DFT results

| Crystal | Space group | Case | Theory | Remark | Result |
|---|---|---|---|---|---|
| Y5LaAs6(010) | C2/m | 6.2 Å thin film | r2SCAN+SOC | - | DOS near E_F (about ±0.2 eV) 0.412 states/eV per atom |
| RhInBr6 | C2 | sheet, thickness of 2 layers | r2SCAN+D3(BJ) | doubtful | directionally averaged hole effective mass (harmonic mean) 2.822 m0 |
| VLi3OF5 | P1 | neutral F monovacancy (v_{F}) (site 3 of 5), 30-site supercell | PBEsol | - | total magnetic moment per cell 4 μ_B; largest atomic spin magnetic moment 1.181 μ_B |
| HfCu2As2 | P-3m1 | - | WC | - | DOS near E_F (about ±0.4 eV) 0.212 states/eV per atom |
| SnPbSSe(11-20) | R3m | 8.4 Å thin film | HSE06 | - | avg. NN distance r_NN 2.715 angstrom; slab thickness d between the centres of the outermost atoms 6.698 angstrom; shortest nearest-neighbor distance 2.618 angstrom |
| SrAuP | Immm | - | r2SCAN+SOC | doubtful: it includes the strain energy of another functional's geometry | formation energy from the elements -0.98 eV atom⁻¹ |
| V7Ti | R-3m | - | AM05 | - | DOS near E_F (about ±0.4 eV) 1.701 states/eV per atom |
| LiAg3Cl4 | I-42m | (100) surface, 5.8 Å film | PBEsol | - | EA 4.39 eV |